DFT results

* NiFe3O6 (Cmmm), -4.5% uniaxial strain along [001], other dimensions held: AM05 DOS within ~0.2 eV of EF 0.814 states/eV per atom, spin polarization ratio near the Fermi energy 1.31 %, maximum spin magnetic moment on a single atom 2.805 μ_B
* orthorhombic CoPt3Ni4 (#44), +2% biaxial strain in the (100) plane, other dimensions held: HISS DOS within ~0.2 eV of EF 0.250 states/eV per atom, spin polarization ratio near the Fermi energy -28.49 %, maximum spin magnetic moment on a single atom 2.432 μ_B
* rhombohedral Ce2Rh3Al (#166): r²SCAN DOS within ~0.2 eV of EF 1.277 states/eV per atom, Poisson's ratio (Voigt–Reuss–Hill average) 0.365
* monoclinic Hf2Ti4NiSb (#6), +0.8% biaxial strain in the (100) plane: GGA-PBEsol DOS within ~0.2 eV of EF 0.982 states/eV per atom, total energy per atom referenced to zero strain 1.710 meV/atom, mean in-plane stress σ∥ (positive = tensile) 1.933 GPa